First-principles data

Tellurium on the cadmium site in Cd4TeSe3 [P-43m] was studied in HSE, where its E(2+/+) - E_VBM equals 0.46 eV, its E_CBM - E(2+/+) equals 0.96 eV, its E(+/0) - E_VBM equals 0.64 eV and its E_CBM - E(+/0) equals 0.78 eV.
Within HSE, a vacancy of Ge next to interstitial H in rutile GeO2 [P42/mnm] (remark: the host may rearrange around v_Ge–H_i(0); v_Ge–H_i can rearrange into a lower defect) is found to have an E(0/2−) - E_VBM of 1.42 eV and an E_CBM - E(0/2−) of 2.32 eV.
A complex of the hydrogen interstitial and substitutional sulfur on the nitrogen site in zinc-blende BN was studied in HSE (remark: S_N–H_i(+2) is lower with its parts further apart), where its E(2+/0) - E_VBM equals 2.53 eV and its E_CBM - E(2+/0) equals 3.26 eV.
Titanium on the lanthanum site in layered perovskite La2Ti2O7 [P2_1] (site 2a at 0.35 0.54 0.89) was studied in HSE (remark: further charges may be stable), where its E(+/0) - E_VBM equals 3.39 eV and its E_CBM - E(+/0) equals 1.17 eV.
Nitrogen on the bromine site in ThNBr [P4/nmm] was studied in DD-RSH-CAM (remark: further charges may be stable), where its E(4+/3+) - E_VBM equals 0.83 eV, its E_CBM - E(4+/3+) equals 3.32 eV, its E(3+/2+) - E_VBM equals 0.93 eV, its E_CBM - E(3+/2+) equals 3.22 eV, its E(2+/+) - E_VBM equals 1.24 eV and its E_CBM - E(2+/+) equals 2.91 eV.
Within HSE, substitutional silicon on the boron site in NaBS2 [R-3c] is found to have an E(+/0) - E_VBM of 1.95 eV, an E_CBM - E(+/0) of 1.55 eV, an E(0/−) - E_VBM of 2.13 eV and an E_CBM - E(0/−) of 1.36 eV.
Substitutional bromine on the sulfur site in KPt2S3 [R-3m] was studied in HSE, where its E(+/0) - E_VBM equals 1.19 eV, its E_CBM - E(+/0) equals 0.92 eV, its E(0/−) - E_VBM equals 1.83 eV and its E_CBM - E(0/−) equals 0.29 eV.
A strontium interstitial in Sr5Ti2N6 [C2/c] was studied in HSE (remark: further charges may be stable), where its E(2+/+) - E_VBM equals 2.21 eV and its E_CBM - E(2+/+) equals 0.38 eV.
Within DD-RSH-CAM, a fluorine vacancy defect in Cd(HF)(AsF6)2 [P2_1/c] (remark: From another starting structure this defect rearranged the whole cell, so a lower form exists, its energies are upper limits, and its levels may be wrong) is found to have an E(+/0) - E_VBM of 8.21 eV, an E_CBM - E(+/0) of 3.87 eV, an E(0/−) - E_VBM of 8.58 eV and an E_CBM - E(0/−) of 3.50 eV.
Substitutional silicon on the aluminum site in chalcopyrite GaAlN2 was studied in DD-RSH-CAM, where its E(+/0) - E_VBM equals 4.82 eV and its E_CBM - E(+/0) equals 0.05 eV.
Sn on Si's site next to a vacancy of Si in diamond cubic Si [Fd-3m] was studied in r²SCAN (remark: at or just beyond a band edge in HSE06), where its E(2+/+) - E_VBM equals -0.17 eV.
Within r²SCAN with HSE06 band edges, substitutional fluorine on the oxygen site in KLi4NbO5 [P-1] (site 2i at 0.47 0.16 0.78) is found to have an E(+/0) - E_VBM of 4.32 eV and an E_CBM - E(+/0) of 1.27 eV.
A cesium vacancy defect in Cs2Sn(NH2)6 [P-3] was studied in HSE (remark: further charges may be stable), where its E(0/−) - E_VBM equals 0.97 eV and its E_CBM - E(0/−) equals 3.27 eV.
Within HSE, the hydrogen interstitial in skutterudite IrP3 [Im-3] is found to have an E(0/−) - E_VBM of 0.00 eV and an E_CBM - E(0/−) of 0.72 eV.
F on Te's site in Ge4Te3Se [R3m] was studied in r²SCAN+rVV10 with HSE06 band edges, where its E(0/−) - E_VBM equals 0.00 eV and its E_CBM - E(0/−) equals 0.48 eV.
Within DD-RSH-CAM, substitutional chlorine on the oxygen site in LiHo3Ge2O8F2 [C2/c] (site 8f at 0.16 0.43 0.37) (remark: 4f levels left out) is found to have an E(+/−) - E_VBM of 5.59 eV and an E_CBM - E(+/−) of 2.51 eV.